DFT results

## TiReSeTe3 (P3m1)
HSE06 results
calculated electronic band gap: 0.00 eV

## Be5CdTe6 (P31m)
PBEsol+D3(BJ)+U+SOC results
remark: doubtful
electron effective mass m*: 0.67 mₑ

## HfMo5 (P4/mmm)
GGA-PBEsol results
bulk elastic modulus: 239 GPa

## Fr6O2IBr (P-6m2)
PET-MAD-S 1.6 (machine-learned potential) results
volume per atom: 43.1 Å3/atom

## YClBr2 (C2/m), (001) biaxial strain, ε = +1.5%
HSE06+D3 results
calculated lowest direct band-gap energy E_dir: 5.394 eV
energy relative to the unstrained structure: 1.628 meV atom⁻¹
average in-plane stress (σxx + σyy)/2 (tensile > 0): 0.550 GPa

## In3P2As (P-3m1)
GFN1-xTB (tight binding) results
volume per atom: 19.8 Å3/atom

## LiCdPO4 (I-4)
HSE06 results
calculated lowest direct band-gap energy E_dir: 5.775 eV

## SiO2 (silicon dioxide) (I4/m)
GGA-PBEsol results
E_form: -2.73 eV atom⁻¹
measured: SiO2 (α-tridymite): formation enthalpy = -909.06 kJ/mol (298 K)

## Ag2HgSnS4 (I-42m)
GGA-PBEsol results
lowest zone-centre optic mode frequency (negative when imaginary): 27.06 cm⁻¹

## CdGePBi (I212121)
PET-OMat-S+D3(BJ) (machine-learned potential) results
bulk elastic modulus: 48 GPa

## BaCoNiSb2 (I-4m2)
SevenNet-0 (machine-learned potential) results
E_form: -0.48 eV atom⁻¹

## TaRuN2 (Pmm2)
r²SCAN results
electronic DOS in a window of about ±0.2 eV centered on the Fermi energy: 0.318 states/eV per atom
average vF: 4.649 10⁵ m/s
free-carrier plasma energy averaged over all directions: 4.380 eV
ρ0λ averaged over transport directions: 13.86 10⁻¹⁶ Ω m²